Within DFT-r2SCAN, In3AsS2 (space group Immm, No. 71) is found to have a lattice constant a of 3.967 Å, a lattice constant b of 5.631 Å, a lattice constant c of 12.07 Å, a density of 5.954 g/cm³, a mean distance to the nearest neighbour of 2.763 Å and a shortest distance between two atoms of 2.739 Å.
Within DFT-r2SCAN, TiTaCo3Cu (space group R3m, No. 160) is found to have a lattice constant a of 4.762 Å and a lattice constant c of 11.33 Å.
Within DFT-r2SCAN, O-site C (C_{O}) (site 3 of 4) in BaNb7O9 (space group P4/mmm, No. 123) (11.1% C doping) is found to have a lattice constant a of 4.206 Å, a lattice constant c of 12.53 Å, a mean distance from the doped site to its 4 nearest neighbours of 2.103 Å and a change in volume per atom of 0.945 %.
Within DFT-r2SCAN, Nb2Pd (space group I4/mcm, No. 140) is found to have a lattice constant a of 6.372 Å, a lattice constant c of 5.151 Å, a density of 9.279 g/cm³, a mean distance to the nearest neighbour of 2.664 Å and a shortest distance between two atoms of 2.576 Å.
Within r²SCAN+D3(BJ), Te-site P (P_{Te}) in InGaSTe (space group P-6m2, No. 187) (1 of 8 replaced) is found to have a lattice constant a of 3.886 Å, a lattice constant c of 16.88 Å, a mean distance from the doped site to its 3 nearest neighbours of 2.488 Å and a change in volume per atom of -2.559 %.
Within DFT-r2SCAN, Pt8Te (space group I4/mmm, No. 139) is found to have a lattice constant a of 8.508 Å and a lattice constant c of 3.974 Å.
Within DFT-r2SCAN, Ir substituting for Sr in SrCu2O2 (space group I41/amd) (25% Ir) is found to have a lattice constant a of 5.916 Å, a lattice constant c of 8.654 Å, a mean distance from the doped site to its 6 nearest neighbours of 2.878 Å and a change in volume per atom of 3.584 %.
Within DFT-r2SCAN, Sb substituting for Pb in La5Pb3S (space group P63/mcm) (1 in 12) is found to have a lattice constant a of 9.662 Å, a lattice constant c of 7.124 Å, a mean distance from the doped site to its 13 nearest neighbours of 3.710 Å and a change in volume per atom of -0.521 %.
Within DFT-r2SCAN, Ta3W2 (space group I4/mmm, No. 139) is found to have a lattice constant a of 3.242 Å and a lattice constant c of 16.22 Å.
Vanadium-site Ag (Ag_{V}) in zircon lutetium orthovanadate (25% Ag doping) was studied in DFT-HSE06, where its lattice constant a equals 7.038 Å, its lattice constant c equals 6.378 Å, its mean distance from the doped site to its 4 nearest neighbours equals 1.884 Å and its change in volume per atom equals 2.759 %.
Y-site Sc (Sc_{Y}) in MgYCu2 (space group Fm-3m, No. 225) (1 of 8 replaced) was studied in DFT-r2SCAN, where its lattice constant a equals 6.585 Å, its mean distance from the doped site to its 8 nearest neighbours equals 2.721 Å and its change in volume per atom equals -1.404 %.
Within DFT-r2SCAN, Y2Sc12In2SiN15 (space group P-1, No. 2) is found to have a lattice constant a of 5.677 Å, a lattice constant b of 8.682 Å and a lattice constant c of 8.705 Å.